Simulation summary

* an O vacancy near the interface of amorphous HfO2 on amorphous SiO2, 0.8 Å into the amorphous SiO2 from interface 1: HSE06 (remark: one site in one model; a metastable level; a nearby site is lower; a lower state of another sort isn't counted; includes a wider rearrangement of the stack; an unsure charge correction; this method missed its lab check) trap energy E_T − E_V for the -1/-2 transition, with respect to the a-HfO₂ valence band 4.10 eV